Computed values

Calculations on substitutional Li (Li_Ge) in Ge (q = -1, spin state 2S = 2) with r2SCAN (remark: rough, as its electronic state depends on the k-points; rough, as an atom is too loosely held to be harmonic) yield an on-site force constant of Li along the softest direction of 4.1 eV/Å², an intermediate principal value of the onsite force-constant tensor Φii of the lithium atom of 4.1 eV/Å² and a largest eigenvalue of the on-site force-constant matrix of Li of 5.5 eV/Å².
With PBEsol, we obtain for Li in an interstitial position (Li_i) in 4H-SiC (space group P6_3mc) (4H host, defect charge +1) an on-site force constant of Li along the softest direction of 14.1 eV/Å², an intermediate principal value of the onsite force-constant tensor Φii of the lithium atom of 14.1 eV/Å² and a largest eigenvalue of the on-site force-constant matrix of Li of 14.2 eV/Å².
Calculations on Li on Ga's site in wurtzite GaN (space group P63mc) (charge -2) with PBEsol yield an on-site force constant of Li along the softest direction of 5.4 eV/Å², an intermediate principal value of the onsite force-constant tensor Φii of the lithium atom of 5.9 eV/Å² and a largest eigenvalue of the on-site force-constant matrix of Li of 5.9 eV/Å².